r2SCAN meta-GGA gives OSb2Sc4 (I4/mmm) a mass per unit volume of 5.21 g/cm^3, a decomposition energy ΔEd (compound minus competing phases) of 89 meV atom⁻¹, an E_coh per atom of 5.01 eV atom⁻¹ and a density of states at the Fermi energy of 0.53 per eV per atom.

GGA-PBE predicts that BiF6Tl (R-3) has an E_f of -1.93 eV atom⁻¹.

r2SCAN+rVV10 gives lithium boron nitride (C2/c) a mass per unit volume of 1.80 g/cm^3, a decomposition energy ΔEd (compound minus competing phases) of 18 meV atom⁻¹ and an E_coh per atom of 4.42 eV atom⁻¹. Experimentally, Li3BN2 (α, tetragonal, P42212) has a density of 1.75 g/cm³ (experimental density).

GGA-PBE predicts that wurtzite lithium iodide has a net spin moment of 0.00 μB per atom.

GGA-PBE predicts that LuY3O6 (R-3) has a net spin moment of 0.00 μB per atom.

a learned potential, harmonic, on a structure that the potential relaxed and DFT didn't predicts that CrKO4P (Pmn21) has a lowest Γ-point optical phonon frequency from a machine-learned potential (negative if imaginary) of 82 cm⁻¹, a MLIP highest zone-center phonon frequency without the non-analytical correction of 1168 cm⁻¹, a lowest phonon frequency at cell-doubling wavevectors from a machine-learning potential (negative if imaginary) of 32 cm⁻¹, a MLIP minimum phonon frequency ω_min (negative if imaginary, otherwise 0) of 0 cm⁻¹, a highest phonon frequency from a machine-learned interatomic potential of 1184 cm⁻¹ and a first moment of the normalised phonon DOS from a machine-learned potential of 435 cm⁻¹.

r2SCAN meta-GGA predicts that Ni4Pt3TiV2 (Cm) has an E_f of -0.50 eV atom⁻¹.

r2SCAN meta-GGA predicts that α-O4Sr2V has a minimum plasma frequency over all directions of 0.39 eV, a highest Drude plasma frequency along any direction of 2.71 eV, an rms group velocity of electrons at the Fermi energy of 3.14 10⁵ m/s, a product of bulk resistivity and electron mean free path of 32.7 10⁻¹⁶ Ω m², a best-axis resistivity scaling figure of merit ρ0 × λ of 22.1 10⁻¹⁶ Ω m² and a ρ × λ (worst-case axis) of 740.4 10⁻¹⁶ Ω m².

r2SCAN+U predicts that AgBa3CoFeO8 (Cm) (remark: the magnetic order is undecided) has a largest site-resolved magnetic moment of 3.26 Bohr magnetons, a magnetisation μ0M of 0.43 T and an energy change from FM to the most stable non-FM ordering of 0.4 meV per magnetic atom.

r2SCAN+D3 gives Mg(ClO4)2·4H2O (C2/m) a theoretical minimum direct energy gap of 6.44 eV.

r2SCAN meta-GGA gives LiVF3 (I4122) an E_f of -2.90 eV atom⁻¹.

r2SCAN meta-GGA gives copper diphosphide (P21/c) a mass per unit volume of 4.35 g/cm^3, a decomposition energy ΔEd (compound minus competing phases) of -23 meV atom⁻¹ and an E_coh per atom of 3.72 eV atom⁻¹. As measured, it has a density of 4.2 g/cm³ (CuP2 type, 298 K).

r2SCAN meta-GGA predicts that lithium tetrafluoroborate (P31) has a mass per unit volume of 1.74 g/cm^3, a decomposition energy ΔEd (compound minus competing phases) of 8 meV atom⁻¹ and an E_coh per atom of 5.04 eV atom⁻¹. In experiments on LiBF4 (P3121), the density is 1.967 g/cm³.

HSE06 hybrid DFT predicts that NaLi4F5 (I4/m) has a volume per atom of 9.1 Å^3/atom.

r2SCAN meta-GGA predicts that copper(I) hexafluoroarsenate (R-3m) has an E_f of -1.93 eV atom⁻¹.

rev-vdW-DF2 predicts that Ba2Ca2LiN3 (P3m1) has a volume per atom of 21.0 Å^3/atom.